Calculated properties

Task: estimate the r²SCAN result for CePuP2 (R-3m).
Answer: D(EF) with spin-orbit interaction 1.58 per eV per atom

Task: estimate the r²SCAN result for Hg3PF6 (P-31m).
Answer: D(EF) with spin-orbit interaction 0.09 per eV per atom

Task: estimate the r²SCAN result for CaYCuAu (No. 38).
Answer: D(EF) with spin-orbit interaction 0.66 per eV per atom

Task: estimate the r2SCAN+rVV10 result for La6As5Te (C2/m).
Answer: D(EF) with spin-orbit interaction 0.21 per eV per atom

Task: estimate the r²SCAN result for Th₈Al₄H₁₁ (No. 111).
Answer: D(EF) with spin-orbit interaction 0.27 per eV per atom

Task: estimate the r²SCAN result for Cu₆Zn₆Sn (No. 71).
Answer: D(EF) with spin-orbit interaction 0.22 per eV per atom

Task: estimate the r²SCAN result for HfBeB (P-6m2).
Answer: D(EF) with spin-orbit interaction 0.31 per eV per atom and cohesive energy per atom with spin-orbit coupling (SOC) 5.99 eV per atom

Q: What does r²SCAN give for Hf₄GaAl (No. 124)?
A: The D(EF) with spin-orbit interaction is 0.89 per eV per atom.

Task: estimate the r²SCAN result for SrAg₃Au₂ (No. 191).
Answer: D(EF) with spin-orbit interaction 0.35 per eV per atom

Task: estimate the r²SCAN result for Mn₂AgAu₆ (No. 12).
Answer: D(EF) with spin-orbit interaction 0.30 per eV per atom

Task: estimate the r2SCAN+rVV10 result for La₄GaTe₃ (No. 13).
Answer: D(EF) with spin-orbit interaction 0.38 per eV per atom

Q: What does r²SCAN give for MgTiAu₄ (No. 123)?
A: The D(EF) with spin-orbit interaction is 0.40 per eV per atom.

Task: estimate the r²SCAN result for CoAgSn4 (C2/c).
Answer: D(EF) with spin-orbit interaction 0.46 per eV per atom

Q: What does r²SCAN give for Sr₂Au₄AlSn₃ (No. 115)?
A: The D(EF) with spin-orbit interaction is 0.37 per eV per atom.

Task: estimate the r²SCAN result for NbPd₆Sb (No. 123).
Answer: D(EF) with spin-orbit interaction 0.61 per eV per atom

Q: What does r²SCAN give for Ta₂V₃P₂ (No. 12)?
A: The D(EF) with spin-orbit interaction is 0.75 per eV per atom and the cohesive energy per atom with spin-orbit coupling (SOC) is 5.86 eV per atom.